When Ti4C3N (Pm-3m) is calculated with DFT (LDA), the K_0 is 294 GPa.

When Nb₂Ta (Fd3̄m) is calculated with DFT (LDA), the DOS near E_F (about ±0.2 eV) is 0.737 states/eV per atom.

We ran revPBE on AsCNbTi (P4/mmm) and found that its DOS near E_F (about ±0.2 eV) is 0.544 states/eV per atom and its ⟨v_F⟩ is 5.472 10⁵ m/s.

When Ti3CN2 (I4/mmm) (on the lattice of Zr3CN2) is calculated with DFT (r2SCAN), the DOS near E_F (about ±0.2 eV) is 0.458 states/eV per atom, the directionally averaged bare plasma frequency is 4.624 eV, the basal-plane Drude plasma energy ħω_p is 5.398 eV, the c-axis Drude plasma frequency is 2.424 eV, the direction-averaged resistivity scaling figure of merit (ρ_0λ) is 11.21 10⁻¹⁶ Ω m² and the bulk resistivity × MFP, basal plane is 8.517 10⁻¹⁶ Ω m².